PBE run on W2MnFe [P4/mmm] finished: net magnetization = 0.56 μB/atom
PBE run on VSnS4 [P2/m] finished: net magnetization = 0.13 μB/atom
rVV10 run on NaLi2CuMoSe4 [P-42m] (remark: not the ground state) finished: net magnetization = 0.22 μB/atom
PBE run on rock-salt ErSb [Fm-3m], +2% biaxial strain in the (111) plane finished: net magnetization = 1.34 μB/atom
PBE run on GdCuAs2 [P4/nmm] finished: net magnetization = 1.73 μB/atom
PBE run on NbTi3O8 [C222], +0.5% biaxial strain parallel to (001) finished: net magnetization = 0.03 μB/atom
PBEsol run on ZrTiV2O8 [C222] finished: net magnetization = 0.16 μB/atom
vdW-DF2 run on Ba2RuNbO6 [P4/mmm], +3% biaxial strain parallel to (110) finished: net magnetization = 0.12 μB/atom
rSCAN run on C15 ZrCo2, spin-polarized, FM finished: net magnetization = 0.66 μB/atom
PBE+U run on Pb2NiGe2O7 [P2_12_12] finished: net magnetization = 0.17 μB/atom
PBE+U run on Sr6FeIr2O12 [C2/m] finished: net magnetization = 0.38 μB/atom
r²SCAN run on Sr2RuNbO6 [P4/mmm] finished: net magnetization = 0.12 μB/atom
PBE+U run on V2FeO3F3 [P21] finished: net magnetization = 0.78 μB/atom
PBE+U run on Co2VO5 [Cmc2_1] finished: net magnetization = 0.02 μB/atom
r²SCAN run on CoCu [P63/mmc] finished: net magnetization = 0.90 μB/atom
PBEsol run on TiHf2NbO8 [Cmmm], +0.8% biaxial strain parallel to (001) finished: net magnetization = 0.07 μB/atom